Computed values

H* on Ir(211) in the presence of 1.6 adsorbed MeCp per nm², slab cell with a surface area of 1.82 nm²
functional: rev-vdW-DF2
closest H(ads)–Ir(surf) contact: 1.79 angstrom

AlH(CH3)2 adsorbed on Al/Ir-terminated IrAl(110) precovered with 7.8 Cl per nm², 1.02 nm² cell
functional: rev-vdW-DF2
remark: an adsorbed state may be short-lived; it may split as it lands
closest H(ads)–Ir(surf) contact: 1.67 angstrom
d_Al–C of the adsorbed species: 1.96 angstrom
d_Al–H of the adsorbed species: 1.93 angstrom